First-principles data

rhombohedral V2Ba3O8 (R-3m) by LAK => formation energy -3.18 eV/atom
zinc-blende CdTe (F-43m) by r2SCAN+D4 => TO phonon at Γ 139 cm⁻¹; vs measured: zone-centre TO phonon 140 cm⁻¹ (single crystal, 293 K, polished on pitch, infrared reflectivity)